Crystal; Case; Theory; Remark; Shortest H–Si distance between the molecule and the surface (H in the molecule, Si in the surface) [Å]; Height of the precursor Ru atom above the topmost heavy atom of the undisturbed layer [Å]; net Bader charge of the adsorbed molecule [e]
amorphous SiO2 with a methylated surface, used as a model of SiOCH, having 2.8 Si-CH3 and 1.4 OH per square nanometer; "(1,3-cyclohexadiene)(p-cymene)ruthenium adsorbed on a full inhibitor layer of (dimethylamino)trimethylsilane (bound by SiMe3(NMe2) + H* → SiC3H9* + C2H7N; 0.7 per nm²), slab cell with a surface area of 1.45 nm²"; r2SCAN+rVV10; "one patch of a glass that a learned potential made; the slab may have a lower form"; 2.98; 0.3; 0.01